Simulation summary

NaAgH2O2 in P21212, +3% [100] uniaxial strain by PBEsol → E(ε) − E(0) 1.032 meV/atom, axial stress under uniaxial loading (tensile positive) 1.196 GPa
Sr2ZrTiO6 in Fm-3m, biaxial ε∥ = -1%, (111) plane by PBEsol → E(ε) − E(0) 2.744 meV/atom, average in-plane stress (σxx + σyy)/2 (tensile > 0) -3.189 GPa
tetragonal LaVO4 in I41/amd, biaxial ε∥ = -1%, (100) plane by PBE → E(ε) − E(0) 2.804 meV/atom, average in-plane stress (σxx + σyy)/2 (tensile > 0) -2.798 GPa
YAl4N5 in R-3m, biaxial ε∥ = +2%, (10-10) plane by PBE → E(ε) − E(0) 10.70 meV/atom, average in-plane stress (σxx + σyy)/2 (tensile > 0) 8.658 GPa
anatase TiO2 in I41/amd, biaxial ε∥ = -1%, (100) plane by GFN1-xTB (tight binding) → E(ε) − E(0) 0.784 meV/atom, average in-plane stress (σxx + σyy)/2 (tensile > 0) -1.286 GPa
RbBSe3 in P21/c, biaxial ε∥ = +1.6%, (100) plane by PET-OMAD-S (machine-learned potential) → E(ε) − E(0) 1.746 meV/atom, average in-plane stress (σxx + σyy)/2 (tensile > 0) 0.634 GPa
GaAlO3 in R3c, -3% uniaxial strain along [0001], other dimensions held by PBEsol → E(ε) − E(0) 10.79 meV/atom, axial stress under uniaxial loading (tensile positive) -12.20 GPa
InGa2Bi3 in P3m1, biaxial ε∥ = +1.6%, (0001) plane by SevenNet-l3i5 (machine-learned potential) → E(ε) − E(0) 3.455 meV/atom, average in-plane stress (σxx + σyy)/2 (tensile > 0) 0.971 GPa
GeSiCSn in P3m1, -3% (0001) biaxial strain, out-of-plane dimension fixed by MACE-MPA-0 (machine-learned potential) → E(ε) − E(0) 26.90 meV/atom, average in-plane stress (σxx + σyy)/2 (tensile > 0) -8.298 GPa
CoPtNi2Si4 in Pm, biaxial ε∥ = +1%, (001) plane by SevenNet-l3i5 (machine-learned potential) → E(ε) − E(0) 1.470 meV/atom, average in-plane stress (σxx + σyy)/2 (tensile > 0) 1.829 GPa
SnSi3CGe3 in Cm, biaxial ε∥ = -2.25%, (001) plane by GFN1-xTB (tight binding) → E(ε) − E(0) 8.298 meV/atom, average in-plane stress (σxx + σyy)/2 (tensile > 0) -3.007 GPa
Ba3HfSn2O9 in P4/mmm, biaxial ε∥ = -3%, (001) plane by optB88-vdW → E(ε) − E(0) 27.01 meV/atom, average in-plane stress (σxx + σyy)/2 (tensile > 0) -10.38 GPa